As3PO2S4 (P-1) by r2SCAN+D4 → formation energy -0.65 eV per atom